First-principles data

the second transition state in the aqueous cleavage of the Si-C bond of Si(OH)3-CH3 (a cluster model of a low-k organosilicate) by HF, 3 further explicit waters, etchant at 1 mol/L, associative path; at this point: Si-C breaks and 2 H transfers by ωB97M-V/SMD//B3LYP-D4 → Wiberg bond order (WBO) of the silicon–carbon bond to the leaving group 0.40, q_IAO(central Si) 1.88 e, IAO charge q(C) of the leaving atom -0.94 e
first transition state in the aqueous cleavage of the Si-C bond of Si(OH)3-C≡CH (a cluster model of a low-k film, as made or after a plasma) by HF, 3 further explicit waters, etchant at 1 mol/L, associative path; at this point: Si-F forms and 2 H transfers by ωB97M-V/SMD//B3LYP-D4 → Wiberg bond order (WBO) of the silicon–carbon bond to the leaving group 0.71, q_IAO(central Si) 1.82 e, IAO charge q(C) of the leaving atom -0.48 e, Wiberg index of the developing Si···F bond 0.25
the second transition state in the aqueous cleavage of the Si-C bond of Si(OH)3-C≡CH (a cluster model of a low-k film, as made or after a plasma) by F⁻, 3 further explicit waters, etchant at 1 mol/L, associative path; at this point: Si-C breaks by ωB97M-V/SMD//B3LYP-D4 → Wiberg bond order (WBO) of the silicon–carbon bond to the leaving group 0.20, q_IAO(central Si) 1.93 e, IAO charge q(C) of the leaving atom -0.56 e
second transition state in the aqueous cleavage of the Si-C bond of Si(OH)F2-CH3 (a cluster model of a low-k organosilicate) by acid hydrolysis with H3O⁺, 3 further explicit waters, etchant at 1 mol/L, associative path; at this point: Si-C breaks and 3 H transfers by ωB97M-V/SMD//B3LYP-D4 → Wiberg bond order (WBO) of the silicon–carbon bond to the leaving group 0.48, q_IAO(central Si) 1.95 e, IAO charge q(C) of the leaving atom -0.90 e
Si(NH₂)₃-CH₂SiH₃ cluster model of SiCN at the first transition state of silicon–carbon bond scission by HF₂⁻ in water, 3 further explicit waters, etchant at 1 mol/L, associative path; at this point: Si-F forms by ωB97M-V/SMD//B3LYP-D4 → Wiberg bond order (WBO) of the silicon–carbon bond to the leaving group 0.77, q_IAO(central Si) 1.67 e, IAO charge q(C) of the leaving atom -1.11 e, Wiberg index of the developing Si···F bond 0.16
second transition state in the aqueous oxidation of the Si-C bond of Si(OSiH3)3-CH3 (a cluster model of a low-k organosilicate) by H2O2 with F⁻, 3 further explicit waters, etchant at 1 mol/L, its parts already together, multistep oxidation; at this point: C-O forms, Si-C breaks, O-O breaks and H transfer by ωB97M-V/SMD//B3LYP-D4 → Wiberg bond order (WBO) of the silicon–carbon bond to the leaving group 0.53, q_IAO(central Si) 1.79 e, IAO charge q(C) of the leaving atom -0.79 e
intermediate in the aqueous cleavage of the Si-C bond of Si(OH)3-CH3 (a cluster model of a low-k organosilicate) by F⁻, 3 further explicit waters, etchant at 1 mol/L, associative path; at this point: adduct by ωB97M-V/SMD//B3LYP-D4 → Wiberg bond order (WBO) of the silicon–carbon bond to the leaving group 0.75, q_IAO(central Si) 1.82 e, IAO charge q(C) of the leaving atom -0.93 e, Wiberg bond index of the newly formed Si–F bond 0.43
intermediate in the aqueous cleavage of the Si-C bond of Si(OH)3-CH=CH2 (a cluster model of a low-k film, as made or after a plasma) by F⁻, 3 further explicit waters, etchant at 1 mol/L, associative path; at this point: adduct by ωB97M-V/SMD//B3LYP-D4 → Wiberg bond order (WBO) of the silicon–carbon bond to the leaving group 0.73, q_IAO(central Si) 1.80 e, IAO charge q(C) of the leaving atom -0.59 e, Wiberg bond index of the newly formed Si–F bond 0.43
second transition state in the aqueous cleavage of the Si-C bond of Si(OH)3-CH2Cl (a cluster model of a low-k film, as made or after a plasma) by HF, 3 further explicit waters, etchant at 1 mol/L, associative path; at this point: Si-C breaks and 2 H transfers by ωB97M-V/SMD//B3LYP-D4 → Wiberg bond order (WBO) of the silicon–carbon bond to the leaving group 0.15, q_IAO(central Si) 1.96 e, IAO charge q(C) of the leaving atom -0.78 e
intermediate in the aqueous cleavage of the Si-C bond of Si(OH)3-CH2SiH3 (a cluster model of SiC or SiCO) by F⁻, 4 further explicit waters, etchant at 1 mol/L, associative path; at this point: adduct by ωB97M-V/SMD//B3LYP-D4 → Wiberg bond order (WBO) of the silicon–carbon bond to the leaving group 0.72, q_IAO(central Si) 1.81 e, IAO charge q(C) of the leaving atom -1.12 e, Wiberg bond index of the newly formed Si–F bond 0.45
second transition state in the aqueous cleavage of the Si-C bond of Si(OSiH3)3-CH3 (a cluster model of a low-k organosilicate) by water, 3 further explicit waters, in pure water, associative path; at this point: Si-C breaks and H transfer by ωB97M-V/SMD//B3LYP-D4 → Wiberg bond order (WBO) of the silicon–carbon bond to the leaving group 0.44, q_IAO(central Si) 1.81 e, IAO charge q(C) of the leaving atom -0.87 e
the intermediate in the aqueous cleavage of the Si-C bond of Si(OH)3-CH2SiH3 (a cluster model of SiC or SiCO) by HF2⁻, 4 further explicit waters, etchant at 1 mol/L, associative path; at this point: adduct by ωB97M-V/SMD//B3LYP-D4 → Wiberg bond order (WBO) of the silicon–carbon bond to the leaving group 0.74, q_IAO(central Si) 1.81 e, IAO charge q(C) of the leaving atom -1.11 e, Wiberg bond index of the newly formed Si–F bond 0.41
intermediate in the aqueous cleavage of the Si-C bond of Si(OH)3-CH2OH (a cluster model of a low-k film, as made or after a plasma) by OH⁻, 3 further explicit waters, etchant at 1 mol/L, associative path; at this point: adduct by ωB97M-V/SMD//B3LYP-D4 → Wiberg bond order (WBO) of the silicon–carbon bond to the leaving group 0.71, q_IAO(central Si) 1.76 e, IAO charge q(C) of the leaving atom -0.49 e
first intermediate in the aqueous cleavage of the Si-C bond of SiF3-CH3 (a cluster model of a low-k organosilicate) by F⁻, 4 further explicit waters, etchant at 1 mol/L, associative path; at this point: adduct by ωB97M-V/SMD//B3LYP-D4 → Wiberg bond order (WBO) of the silicon–carbon bond to the leaving group 0.79, q_IAO(central Si) 1.95 e, IAO charge q(C) of the leaving atom -0.94 e
second transition state in the aqueous cleavage of the Si-C bond of Si(OSiH3)(OH)2-CH3 (a cluster model of a low-k organosilicate) by OH⁻, 3 further explicit waters, etchant at 1 mol/L, associative path; at this point: Si-C breaks and H transfer by ωB97M-V/SMD//B3LYP-D4 → Wiberg bond order (WBO) of the silicon–carbon bond to the leaving group 0.19, q_IAO(central Si) 1.88 e, IAO charge q(C) of the leaving atom -1.10 e
second transition state in the aqueous cleavage of the Si-C bond of Si(OH)3-CH2SiH3 (a cluster model of SiC or SiCO) by HF2⁻, 2 further explicit waters, etchant at 1 mol/L, associative path; at this point: Si-C breaks and H transfer by ωB97M-V/SMD//B3LYP-D4 → Wiberg bond order (WBO) of the silicon–carbon bond to the leaving group 0.13, q_IAO(central Si) 1.96 e, IAO charge q(C) of the leaving atom -1.23 e